First-principles data

formula & system & theory & remark & stable defect charge at E_F − E_V = 0, with E_V that of In0.5Ga0.5As [e] & thermodynamically stable charge state at E_F = E_CBM in In0.5Ga0.5As [e] \\
\hline
near-interface interstitial H atom in the pseudomorphic In0.5Ga0.5As-on-InP(001) stack & 3.4 Å into the InP layer from interface 1, coordination 1 P (q = +1) and 1 In (q = -1) & TASK & one site in one model; shallow levels aren't counted; its depth differs with its charge & 1 & -1 \\